Simulation summary

According to r²SCAN+U, trigonal U2NiO6 in P321, #150 has a V/N of 13 Å3/atom.
At the r2SCAN meta-GGA level, Fe5Al4O2N3 in P-4m2 (elements: metals) shows a minimum anti-site pair energy of 2.31 eV.
At the r²SCAN+U level, monoclinic CrMn4O8 in C2/m, #12 shows a magnetic moment per atom of 0.0 μB/atom.
According to r2SCAN meta-GGA, orthorhombic AuCa in Pnma, #62 has a bulk modulus B0 of 54 GPa.